Computed values

Crystal & Case & Functional & Remark & Result \\
\hline
clean alpha-Al2O3 (0001) & ordered monolayer of the phosphonic acid C18H39O3P (R-PO(OH)2 → RPO3H* + H*, R = octadecyl, H* on a surface anion), 5.11 molecules per nm², 1 per cell & optB88-vdW on rev-vdW-DF2 geometries & this kind of calculation missed its lab check; such changes were mostly too negative; protons moved, so the layer isn't quite the equation's product; includes a rearrangement of the surface & work function change upon coating (vacuum level shift, no band bending) -0.16 eV \\
F-terminated m-HfO2(-111) (18.3 F nm⁻²) & surface Hf atom (bonded to 5 F and 4 O; 2.1 Å below the surface's top heavy atom; one of 3 alike) & HSE06 ΔSCF on r²SCAN+rVV10 geometries & its lab check passed, but had no case like this; the surface is metastable, as it has a lower form; less sure for a transition metal in a compound & Hf 4f7/2 CLS relative to the substrate component 1.40 eV \\
low-density amorphous structure of InGaZnO4 at 5.24 grams per cubic centimetre & Ga atom (with a share of the trapped electrons; neighbours O at 1.89, 1.97 and 2.03 Å; nearest metal Zn at 2.46 Å; 2.71 Å from the defect) at interstitial H (charge -1; as a hydroxyl; nearest metals In at 2.6 Å, In at 2.6 Å, Ga at 2.7 Å, Ga at 2.8 Å and In at 2.8 Å) & HSE06 on r²SCAN geometries & such values missed their lab check; a learned potential made the glass; metals trap two of the electrons, and in HSE06 such forms are almost never as stable as charge +1 & gallium-71 quadrupolar coupling C_Q -32.0 MHz; quadrupole asymmetry parameter η 0.44 \\
IrH(PF3)4(g) + 1/2 HCOOH(g) → Ir(s) + 4 PF3(g) + 1/2 HCHO(g) + 1/2 H2O(g) & - & rev-vdW-DF2 & this method missed its lab check, putting depositions too far uphill & electronic reaction energy ΔEr 2.19 eV; reaction free energy at 200 °C with each gas at 1 bar -0.72 eV; reaction free energy at 300 °C with each gas at 1 bar -1.27 eV; reaction free energy at 400 °C with each gas at 1 bar -1.81 eV \\